We ran r2SCAN+rVV10 with HSE06 band edges on cubic MgS(100) on cubic LaN(100) and found that its band offset VBM(MgS) − VBM(LaN) is -0.753 eV and its band offset CBM(MgS) − CBM(LaN) is 2.44 eV.

When cubic LaP(100) on monoclinic Ag2SiS3(001) is calculated with r2SCAN+rVV10 with HSE06 band edges, the band offset VBM(LaP) − VBM(Ag2SiS3) is 1.08 eV and the band offset CBM(LaP) − CBM(Ag2SiS3) is -1.36 eV.

When P-4m2 AlGaAs2(100) [zincblende (110)] on Pm-3m BaSnO3(100), fit 3 is calculated with r2SCAN+rVV10 with HSE06 band edges, the band offset VBM(AlGaAs2) − VBM(BaSnO3) is 2.78 eV and the band offset CBM(AlGaAs2) − CBM(BaSnO3) is 1.95 eV.

When rhombohedral RbHoS2(0001) on orthorhombic Ta3N5(001) is calculated with r2SCAN+rVV10 with HSE06 band edges (remark: 4f levels left out), the band offset VBM(RbHoS2) − VBM(Ta3N5) is 1.88 eV and the band offset CBM(RbHoS2) − CBM(Ta3N5) is 2.80 eV.

We ran r2SCAN+rVV10 with HSE06 band edges on cubic SrO(100) on cubic AlAs(100) and found that its band offset VBM(SrO) − VBM(AlAs) is -2.69 eV and its band offset CBM(SrO) − CBM(AlAs) is 0.106 eV.

We ran r2SCAN+rVV10 with HSE06 band edges on rhombohedral Bi2Te3(0001) on tetragonal BiOI(001) and found that its band offset VBM(Bi2Te3) − VBM(BiOI) is 1.40 eV and its band offset CBM(Bi2Te3) − CBM(BiOI) is -0.345 eV.

When P-421m BaSe3(100) on R-3c Al2O3(0001) is calculated with r2SCAN+rVV10 with HSE06 band edges, the band offset VBM(BaSe3) − VBM(Al2O3) is 3.05 eV and the band offset CBM(BaSe3) − CBM(Al2O3) is -3.29 eV.

We ran r2SCAN+rVV10 with HSE06 band edges on R-3 BaSnF6(11-20) on P-3m1 CaCd2P2(0001) and found that its band offset VBM(BaSnF6) − VBM(CaCd2P2) is -6.87 eV and its band offset CBM(BaSnF6) − CBM(CaCd2P2) is -0.739 eV.

When cubic ScNiSb(110) on cubic C(110) is calculated with r2SCAN+rVV10 with HSE06 band edges, the band offset VBM(ScNiSb) − VBM(C) is 0.830 eV and the band offset CBM(ScNiSb) − CBM(C) is -4.11 eV.

We ran r2SCAN+rVV10 with HSE06 band edges on NaCl-type NaH(100) on orthorhombic MgGeN2(100) and found that its band offset VBM(NaH) − VBM(MgGeN2) is -1.08 eV and its band offset CBM(NaH) − CBM(MgGeN2) is -0.349 eV.

When Ibam SiSe2(100) on P63/mmc WSe2(0001) is calculated with r2SCAN+rVV10 with HSE06 band edges, the band offset VBM(SiSe2) − VBM(WSe2) is -1.11 eV and the band offset CBM(SiSe2) − CBM(WSe2) is 0.127 eV.

We ran r2SCAN+rVV10 with HSE06 band edges on tetragonal TeO2(101) on hexagonal MoSe2(0001) and found that its band offset VBM(TeO2) − VBM(MoSe2) is -1.67 eV and its band offset CBM(TeO2) − CBM(MoSe2) is 1.05 eV.

We ran r2SCAN+rVV10 with HSE06 band edges on rhombohedral Sb2Te3(0001) on orthorhombic CsO(010) and found that its band offset VBM(Sb2Te3) − VBM(CsO) is 0.220 eV and its band offset CBM(Sb2Te3) − CBM(CsO) is -2.80 eV.

When I-42m Cu2HgSiTe4(001) on P4/nmm BaHCl(001) is calculated with r2SCAN+rVV10 with HSE06 band edges, the band offset VBM(Cu2HgSiTe4) − VBM(BaHCl) is 2.02 eV and the band offset CBM(Cu2HgSiTe4) − CBM(BaHCl) is -1.72 eV.

We ran r2SCAN+rVV10 with HSE06 band edges on zinc-blende ZnTe(100) on tetragonal Cu2HgSiTe4(001) and found that its band offset VBM(ZnTe) − VBM(Cu2HgSiTe4) is 0.245 eV and its band offset CBM(ZnTe) − CBM(Cu2HgSiTe4) is 1.59 eV.

When rhombohedral SrCN2(11-20) on orthorhombic Ba2ZnAs2(110), fit 2 is calculated with r2SCAN+rVV10 with HSE06 band edges, the band offset VBM(SrCN2) − VBM(Ba2ZnAs2) is -2.41 eV and the band offset CBM(SrCN2) − CBM(Ba2ZnAs2) is 0.880 eV.

We ran r2SCAN+rVV10 with HSE06 band edges on cubic CdSe(100) on cubic ZnGa2O4(100), fit 2 and found that its band offset VBM(CdSe) − VBM(ZnGa2O4) is 2.72 eV and its band offset CBM(CdSe) − CBM(ZnGa2O4) is -0.309 eV.

We ran r2SCAN+rVV10 with HSE06 band edges on tetragonal Sr2ZnN2(001) on cubic GaAs(100), fit 2 and found that its band offset VBM(Sr2ZnN2) − VBM(GaAs) is -0.440 eV and its band offset CBM(Sr2ZnN2) − CBM(GaAs) is -0.125 eV.

We ran r2SCAN+rVV10 with HSE06 band edges on P63mc ZnS(10-10) [4H polytype] on P-3m1 SnS2(0001) and found that its band offset VBM(ZnS) − VBM(SnS2) is 0.980 eV and its band offset CBM(ZnS) − CBM(SnS2) is 2.14 eV.

When orthorhombic RuSb2(101) on cubic Rb2PtCl6(100) is calculated with r2SCAN+rVV10 with HSE06 band edges, the band offset VBM(RuSb2) − VBM(Rb2PtCl6) is 2.64 eV and the band offset CBM(RuSb2) − CBM(Rb2PtCl6) is 0.150 eV.

We ran r2SCAN+rVV10 with HSE06 band edges on tetragonal InGaP2(100) [zincblende (110)] on trigonal CaCd2Sb2(0001) and found that its band offset VBM(InGaP2) − VBM(CaCd2Sb2) is -0.912 eV and its band offset CBM(InGaP2) − CBM(CaCd2Sb2) is 0.290 eV.

When orthorhombic RbO(001) on tetragonal ZrO2(100), fit 2 is calculated with r2SCAN+rVV10 with HSE06 band edges, the band offset VBM(RbO) − VBM(ZrO2) is 4.15 eV and the band offset CBM(RbO) − CBM(ZrO2) is 1.96 eV.

When cubic KCl(110) on tetragonal CdAs2(110) is calculated with r2SCAN+rVV10 with HSE06 band edges, the band offset VBM(KCl) − VBM(CdAs2) is -3.16 eV and the band offset CBM(KCl) − CBM(CdAs2) is 2.52 eV.

When trigonal Ge2Sb2Te5(0001) on β-Zr2N2S(0001) is calculated with r2SCAN+rVV10 with HSE06 band edges, the band offset VBM(Ge2Sb2Te5) − VBM(Zr2N2S) is 1.05 eV and the band offset CBM(Ge2Sb2Te5) − CBM(Zr2N2S) is -0.0459 eV.